DFT results

## germanium(IV) selenide (P4₁2₁2)
SevenNet-0 (machine-learned potential) results
average volume per atom: 29 A^3/atom

## Zn₂HfTiN₄ (P2/m)
DFT-r2SCAN results
average volume per atom: 10 A^3/atom

## Ba₂CuNiGe₆ (Amm2), at p = 8 GPa
DFT-PBEsol results
average volume per atom: 18 A^3/atom

## VIr₂Zn (P4/mmm), biaxial ε∥ = +2%, (001) plane
DFT-HSE06 results
average volume per atom: 14 A^3/atom